crystal, space group, system, functional, net unpaired spin on all hafnium atoms combined [electrons], net unpaired spin on all oxygen atoms combined [electrons]
monoclinic HfO2, P21/c, "vacancy of O, charge +1, spin 1/2, on the O site with 3 Hf at a mean 2.08 Å, about C1 symmetry", r²SCAN on HSE06 geometries, 0.65, 0.35